DFT results

The band of the O-H stretch of hydrogen-bonded OH bonded to Si (the highest in wavenumber of 4 such; one mode per cell) at the reacting site before the step Si-O-H* + HfCl4 → Si-O-HfCl3* + HCl (earlier: SiCl4 binds at O-H and loses Cl as HCl, then H2O replaces the grafted group's Cl with OH, releasing HCl (three times)) on hydroxylated α-cristobalite SiO2(101) (single silanols, 4.9 OH/nm²) (1.6 nm² surface cell) was studied in PBEsol, where its d_avg of the bonds involved in the stretching mode equals 0.992 angstrom.